First-principles data

A complex of a magnesium-for-aluminum substitution and an aluminum vacancy in theta-aluminium oxide (charge -1, spin 3/2, on the Al site with 4 O at a mean 1.77 Å and the Al site with 6 O at a mean 1.93 Å, about Cs symmetry, nucleus: Al with 6 O at 1.82 to 1.95 Å, 4.78 Å from the atom with the most spin, mean of 2 alike) was studied in HSE06 (remark: the ground state is unsure; the isotropic part lacks core polarization), where its isotropic hyperfine parameter a for ²⁷Al equals -12.2 MHz and its ²⁷Al anisotropic hyperfine constant b (A∥ = a + 2b) equals 0.50 MHz.
A complex of a lithium-for-aluminum substitution and a titanium-for-aluminum substitution in aluminium nitride (charge 0, spin 1/2, about Cs symmetry, nucleus: Al with 4 N at 1.87 to 1.91 Å, 1.89 Å from the atom with the most spin, mean of 2 alike) was studied in DD-PBE0 on HSE06 geometries (remark: the isotropic part lacks core polarization), where its isotropic hyperfine parameter a for ²⁷Al equals -26.8 MHz and its ²⁷Al anisotropic hyperfine constant b (A∥ = a + 2b) equals 1.00 MHz.